DFT results

trigonal Hg3Se2Te (space group P3m1), lattice parameters set to Cd3Se2Te values by r2SCAN => average nearest-neighbor distance 2.684 Å, average Hg-site bond length (4 nearest neighbors) 2.719 Å
Cu2OSe (space group P-4m2), +4.5% shear strain between [100] and [001] by PBE => average nearest-neighbor distance 2.099 Å, shortest Se–neighbor distance in the first coordination shell 2.398 Å, longest Se bond length in the first coordination shell 2.419 Å
hexagonal Cu3Ni3Sn2 (space group P-6m2), strained +1.5% in shear between [11-20] and [1-100] by PBEsol => average nearest-neighbor distance 2.558 Å, shortest Sn–neighbor distance in the first coordination shell 2.638 Å, longest Sn bond length in the first coordination shell 2.692 Å
orthorhombic AuNaSe (space group Cmme), lattice parameters set to InAuSe values by PBE => average nearest-neighbor distance 2.636 Å, average Na-site bond length (4 nearest neighbors) 3.016 Å